First-principles data

r2SCAN+rVV10 gives C12H18N4O (P-1) a number of electrons in occupied 2p states per C atom of 2.8, a carbon 2p band centre (filled states only, valence band top at zero) of -4.54 eV, a number of electrons in occupied 1s states per H atom of 0.6, a hydrogen 1s band centre (filled states only, valence band top at zero) of -4.80 eV, a number of electrons in occupied 2p states per O atom of 4.7 and an oxygen 2p band centre (filled states only, valence band top at zero) of -3.16 eV.
r²SCAN predicts that the 121Sb Mössbauer spectrum of BiPd4Sr2Sb3 (P-4m2, tetragonal) has an average isomer shift relative to InSb of 0.79 mm/s.
r²SCAN predicts that Ir3NiSc2Si4 (P-4m2, tetragonal) has a Sc 3d partial density of states at the Fermi level per eV per Sc atom of 0.62, a Ni 3d partial density of states at the Fermi level per eV per Ni atom of 0.31, an Ir 5d partial density of states at the Fermi level per eV per Ir atom of 0.31 and a Si 3p partial density of states at the Fermi level per eV per Si atom of 0.23.
r²SCAN predicts that PtPd3As2 (Cmc21, orthorhombic) has a product of resistivity and electron mean free path along the least favourable axis of 30.0 ×10⁻¹⁶ Ω m².
r2SCAN+U shifted to the HSE06 gap gives CrInTeO6 (P-31c, trigonal) a direct-transition absorption onset at α = 1 × 10⁴ cm⁻¹ of 3.95 eV, a theoretical absorption onset relative to the band gap of 0.99 eV, a direct-transition absorption onset at α = 10 × 10⁴ cm⁻¹ of 4.83 eV, an optical absorption coefficient for vertical transitions at a wavelength of 589 nm of 0.00 per μm and a theoretical maximum power conversion efficiency of a 0.5 μm thick solar cell from direct absorption of 0.6 %.
r²SCAN gives Cu8Ge2As (Immm, orthorhombic) a real part of the dielectric function at 633 nm of -0.14 and an imaginary part of the relative permittivity at 633 nm of 9.0.
r²SCAN gives In2YBa (P4/mmm, tetragonal) a rigidity modulus of 18.3 GPa, an elastic modulus of 47.4 GPa, a Poisson ratio of 0.30, a D_calc of 5.91 g/cm^3, a modulus of hydrostatic compression of 39.3 GPa and a universal anisotropy of 5.1.
r2SCAN+rVV10 gives K2LiScP2 (Ibam) an electron effective mass along c of 0.93 m_e, an electron effective mass along [100] of 2.0 m_e and a b-axis electron effective mass of 12 m_e.
r2SCAN+U+rVV10 gives VCuK2Cl6 (C2, monoclinic) an onset of opposite-spin states below the top of the valence band of 0.18 eV and an onset of opposite-spin states above the bottom of the conduction band of 1.56 eV.
r²SCAN gives Hf5Y (P-62m, hexagonal) an E_f of 0.1 eV/atom.
r²SCAN predicts that Al2CoHf (Cmcm, orthorhombic) has an average net Bader charge per Hf atom of 1.43 e, an average net Bader charge per Co atom of -3.54 e and an average net Bader charge per Al atom of 1.06 e.
r2SCAN shifted to the HSE06 gap gives RbSbTeO6 (P312, trigonal) a direct-transition absorption onset at α = 1 × 10⁴ cm⁻¹ of 5.24 eV, a theoretical absorption onset relative to the band gap of 0.66 eV, a direct-transition absorption onset at α = 10 × 10⁴ cm⁻¹ of 5.46 eV, an optical absorption coefficient for vertical transitions at a wavelength of 589 nm of 0.00 per μm and a theoretical maximum power conversion efficiency of a 0.5 μm thick solar cell from direct absorption of 0.0 %.